Calculated properties

## amorphous In-Zn oxide (In:Zn = 5:1), O atom (bonded to 3 In; 3.42 Å from the defect) at interstitial H (charge -1; as a hydroxyl; nearest metals In at 2.6 Å, In at 2.6 Å, In at 2.7 Å, Zn at 2.9 Å and In at 2.9 Å)
r2SCAN results
remark: such values missed their lab check; a learned potential made the glass; it may ionize in a larger cell; metals trap two of the electrons, and in HSE06 such forms are almost never as stable as charge +1; includes a lasting rearrangement of the glass
C_Q(¹⁷O): 3.63 MHz
electric field gradient asymmetry parameter: 0.57

## amorphous mixed oxide of indium, gallium and zinc in the atomic proportions 3:2:1, O atom (bonded to 1 In, 1 Ga and 1 Zn at 1.83 to 2.12 Å), pristine, quenched model 4
r2SCAN results
remark: such values missed their lab check; a learned potential made the glass
C_Q(¹⁷O): 5.93 MHz
electric field gradient asymmetry parameter: 0.45

## amorphous mixed oxide of indium, gallium and zinc in the atomic proportions 2:1:2, O atom (bonded to 2 In, 1 Ga and 1 Zn; to 2 In and 1 Ga without the defect; 3.68 Å from the defect) at interstitial H (charge -1; as a hydroxyl; nearest metals Ga at 2.3 Å, Zn at 2.4 Å, In at 2.9 Å, Zn at 3.1 Å and In at 3.3 Å)
LAK on r2SCAN geometries results
remark: such values missed their lab check; a learned potential made the glass; the structure isn't a minimum in HSE06; metals trap two of the electrons, and in HSE06 such forms are almost never as stable as charge +1; includes a lasting rearrangement of the glass
C_Q(¹⁷O): 2.93 MHz

## a-InZnO (In:Zn = 2:1), O atom (bonded to 4 In; 3.07 Å from the defect) at interstitial H (charge -1; as a hydroxyl; nearest metals Zn at 2.4 Å, Zn at 2.5 Å, In at 2.7 Å, In at 2.8 Å and In at 3.0 Å)
HSE06 on r2SCAN geometries results
remark: such values missed their lab check; a learned potential made the glass; metals trap two of the electrons, and in HSE06 such forms are almost never as stable as charge +1; includes a lasting rearrangement of the glass
C_Q(¹⁷O): -1.85 MHz

## a-InGaO (In:Ga = 1:2), O atom (bonded to 2 In and 1 Ga at 1.85 to 2.16 Å), pristine, quenched model 6
HSE06 on r2SCAN geometries results
remark: such values missed their lab check; a learned potential made the glass
C_Q(¹⁷O): 5.40 MHz

## amorphous mixed oxide of indium, gallium and zinc in the atomic proportions 4:1:1, O atom (bonded to 4 In; 2.99 Å from the defect) at an O vacancy with one H 3.5 Å away (charge -1; as H on metal; the missing O was bonded to 2 In and 1 Ga; the metals nearest to the vacant site are In at 1.7 Å, In at 1.8 Å, In at 2.1 Å, In at 3.0 Å and In at 3.6 Å)
LAK on r2SCAN geometries results
remark: such values missed their lab check; a learned potential made the glass; it may ionize in a larger cell; metals trap two of the electrons, and in HSE06 such forms are almost never as stable as charge +1
C_Q(¹⁷O): 1.95 MHz

## a-GaZnO (Ga:Zn = 1:1), O atom (bonded to 2 Ga and 1 Zn; 3.75 Å from the defect) at an O vacancy (charge +2; the missing O was bonded to 1 Ga and 2 Zn; nearest metals Zn at 2.5 Å, Zn at 2.5 Å, Ga at 2.8 Å, Ga at 3.1 Å and Ga at 3.4 Å)
LAK on r2SCAN geometries results
remark: such values missed their lab check; a learned potential made the glass; includes a lasting rearrangement of the glass
C_Q(¹⁷O): 5.74 MHz

## amorphous In-Ga-Zn oxide (In:Ga:Zn = 1:3:6), O atom (bonded to 4 Zn; 3.92 Å from the defect) at interstitial H (charge +1; as a hydroxyl; nearest metals Ga at 2.2 Å, Zn at 2.3 Å, Zn at 2.3 Å, Zn at 2.7 Å and Zn at 2.8 Å)
LAK on r2SCAN geometries results
remark: such values missed their lab check; a learned potential made the glass; includes a lasting rearrangement of the glass
C_Q(¹⁷O): -2.88 MHz

## amorphous mixed oxide of indium, gallium and zinc in the atomic proportions 2:1:3, O atom (bonded to 3 Zn; 2.85 Å from the defect) at an O vacancy holding one H (charge +1; as H on metal; the missing O was bonded to 2 In and 2 Zn; nearest metals Zn at 1.8 Å, In at 2.0 Å, In at 2.5 Å, Zn at 2.7 Å and In at 3.5 Å)
HSE06 on r2SCAN geometries results
remark: such values missed their lab check; a learned potential made the glass
C_Q(¹⁷O): -3.45 MHz

## a-InGaO (In:Ga = 1:5), O atom (bonded to 1 In and 2 Ga; 3.06 Å from the defect) at an O vacancy holding two H (charge +2; as one H on metal and a hydroxyl; the missing O was bonded to 3 Ga; nearest metals Ga at 1.8 Å, Ga at 2.1 Å, Ga at 2.1 Å, Ga at 3.1 Å and Ga at 3.6 Å)
r2SCAN results
remark: such values missed their lab check; a learned potential made the glass
C_Q(¹⁷O): 5.45 MHz
electric field gradient asymmetry parameter: 0.31

## amorphous mixed oxide of indium, gallium and zinc in the atomic proportions 1:1:2, O atom (bonded to 2 Ga and 1 Zn at 1.82 to 1.98 Å), pristine, quenched model 8
HSE06 on r2SCAN geometries results
remark: such values missed their lab check; a learned potential made the glass
C_Q(¹⁷O): 6.04 MHz

## amorphous In-Ga-Zn oxide (In:Ga:Zn = 5:1:3), O atom (bonded to 3 In; 2.94 Å from the defect) at an O vacancy with one H 2.5 Å away (charge -1; as H on metal; the missing O was bonded to 2 In, 1 Ga and 1 Zn; the metals nearest to the vacant site are In at 1.8 Å, In at 1.9 Å, In at 2.7 Å, In at 3.3 Å and Ga at 3.6 Å)
r2SCAN results
remark: such values missed their lab check; a learned potential made the glass; it may ionize in a larger cell; metals trap two of the electrons, and in HSE06 such forms are almost never as stable as charge +1
C_Q(¹⁷O): 5.50 MHz
electric field gradient asymmetry parameter: 0.82